First-principles data

Task: estimate the PBEsol ΔSCF on r2SCAN+rVV10 geometries result for a Si atom (in I3Si; bonded to 3 I, and to O of the surface) of reacted SiI4 (split into I3Si (on O) and I (on Hf)) on amorphous HfO2 with 6.7 OH groups/nm² (coverage 0.84 × 10¹⁴ cm⁻²) (remark: not checked against measurements; one small patch, and a learned potential made the glass; other products may be lower).
Answer: Si 2p3/2 CLS relative to Si coordinated to 4 I in an isolated SiI4 molecule -2.02 eV

Q: What does r2SCAN ΔSCF on r2SCAN+rVV10 geometries give for a Si atom (in SiH3; bonded to 3 H, and to N of the surface) of the adsorbed product of the step N-H* + SiH3(NiPr2) → N-SiH3* + HNiPr2 on TiN(111), with a full layer of NH in the places of the next N (coverage 1.08 per nm²) (remark: not checked against measurements; an idealized termination; the product may have lower forms; the hole is probably overscreened in this small cell)?
A: The Si 2p3/2 CLS (reference: Si bonded to 3 H and N in SiH3(NiPr2) gas, WF of the adsorbate-free surface added) is -2.91 eV and the final-state (screening) part of the Si 2p3/2 shift (relative to Si bonded to 3 H and N in gaseous SiH3(NiPr2), after adding the adsorbate-free surface's work function) is -2.08 eV.

Q: What does r2SCAN ΔSCF on r2SCAN+rVV10 geometries give for a Si atom (in C2H7NSi; bonded to H and N, and to 2 O of the surface) of the adsorbed product of the step O-H* + O-SiH(NMe2)2* → (O)2SiH(NMe2)* + HNMe2 (earlier: SiH(NMe2)3 binds at O-H and loses NMe2 as HNMe2) on amorphous InGaZnO4 with 6.9 OH groups/nm² (coverage 0.86 × 10¹⁴ cm⁻²) (remark: not checked against measurements; one small patch, and a learned potential made the glass; the surface is metastable, as it has a lower form; the product may have lower forms)?
A: The core-level Si 2p3/2 binding-energy shift relative to Si bonded to H and 3 N in gaseous SiH(NMe2)3 is -0.20 eV, the initial-state part of the Si 2p3/2 shift (relative to Si bonded to H and 3 N in gaseous SiH(NMe2)3) is 0.49 eV and the final-state (screening) part of the Si 2p3/2 shift (relative to Si bonded to H and 3 N in gaseous SiH(NMe2)3) is -0.69 eV.

Q: What does r2SCAN ΔSCF on r2SCAN+rVV10 geometries give for a Si atom (in H4Si2; bonded to 2 H and Si, and to N of the surface; one of 2 alike) of reacted Si2H6 (split into H4Si2 (on N) and 2 × H (on Al)) on pristine AlN (10-10) facet (coverage 1.08 × 10¹⁴ cm⁻²) (remark: not checked against measurements; other products may be lower)?
A: The ΔBE(Si 2p3/2) vs. Si bonded to 3 H and Si in Si2H6(g) is -0.41 eV, the initial-state Si 2p3/2 CLS vs. Si with 3 H and one Si as nearest neighbors in Si2H6 vapor is 1.27 eV and the core-hole screening contribution to the Si 2p3/2 binding energy shift with respect to Si bound to 3 H and another Si in gaseous Si2H6 is -1.68 eV.

Q: What does CCSD(T) with a fixed core hole on r2SCAN+rVV10 geometries give for a Si atom (bonded to 2 H) of gaseous silylene (SiH2) (isolated gas-phase molecule)?
A: The Si 2p3/2 CLS relative to Si coordinated to 4 H in an isolated SiH4 molecule is 0.87 eV.

Task: estimate the r2SCAN ΔSCF on r2SCAN+rVV10 geometries result for a Si atom (bonded to N and 3 C) of intact adsorbed SiMe3(NEt2) on clean W(110) (coverage 0.88 × 10¹⁴ cm⁻²) (remark: not checked against measurements; the hole is probably overscreened in this small cell).
Answer: core-level Si 2p3/2 binding-energy shift (relative to Si bonded to N and 3 C in gaseous SiMe3(NEt2), after adding the adsorbate-free surface's work function) 0.43 eV and final-state (screening) part of the Si 2p3/2 shift (relative to Si bonded to N and 3 C in gaseous SiMe3(NEt2), after adding the adsorbate-free surface's work function) -1.78 eV

Q: What does HSE06 ΔSCF on r2SCAN+rVV10 geometries give for a Si atom (bonded to O and 3 C) of intact adsorbed SiMe3(OMe) on p(2×2) asymmetric-dimer reconstruction of clean Ge(100) (coverage 0.78 × 10¹⁴ cm⁻²) (remark: not checked against measurements)?
A: The core-level Si 2p3/2 binding-energy shift (relative to Si bonded to O and 3 C in gaseous SiMe3(OMe)) is 0.19 eV.

Q: What does r2SCAN ΔSCF on r2SCAN+rVV10 geometries give for a Si atom (in Cl3Si; bonded to 3 Cl, and to Mg of the surface) of the adsorbed product of the step Si2Cl6 → SiCl3* + SiCl3* (SiCl3 = trichlorosilyl) on pristine MgO (100) facet (coverage 0.71 × 10¹⁴ cm⁻²) (remark: not checked against measurements; the product may have lower forms)?
A: The ΔBE(Si 2p3/2) vs. Si bonded to 3 Cl and Si in Si2Cl6(g) is -3.49 eV, the initial-state Si 2p3/2 CLS vs. Si with 3 Cl and one Si as nearest neighbors in Si2Cl6 vapor is -2.74 eV and the core-hole screening contribution to the Si 2p3/2 binding energy shift with respect to Si bound to 3 Cl and another Si in gaseous Si2Cl6 is -0.75 eV.